First-principles data

trigonal Ga2AlPSb2 (space group P3m1) / r2SCAN / V/N: 26.2 Å³/atom
tetragonal RbNaHI (space group P4mm), [001] axis strained uniaxially by -1% / PBE+D3(BJ) / V/N: 32.6 Å³/atom
monoclinic ordered Si1.5Ge1.5N4 (space group Pm) / PBE / V/N: 11.6 Å³/atom
monoclinic WNbCN (space group Pm) / r2SCAN / V/N: 11.6 Å³/atom
hexagonal Fe6GaSn (space group P-6m2), spin-paired calculation / PBE / V/N: 12.1 Å³/atom
rhombohedral Na2BiNbO6 (space group R-3), at 2 GPa / PET-OMat-S (machine-learned potential) / V/N: 12.9 Å³/atom
monoclinic ordered Al0.25Ga0.75Te0.375Se0.375S0.25 (space group Pm), at 3 GPa / PBE+D3(BJ) / V/N: 23.9 Å³/atom
monoclinic Cd4HgZnSe6 (space group Cm), at 4 GPa / PET-MAD-S 1.6 (machine-learned potential) / V/N: 26.0 Å³/atom